Calculated properties

- diamond-cubic germanium, pair made of substitutional B and a Li interstitial defect, at the measured lattice, charge 0: r2SCAN (remark: such values missed their lab check; one k-point can split like atoms by about 0.3 eV) initial-state chemical shift of the Ge 2p binding energy with respect to the defect-free host, averaged over 3 atoms located 5.5 Å from the center of the defect 0.12 eV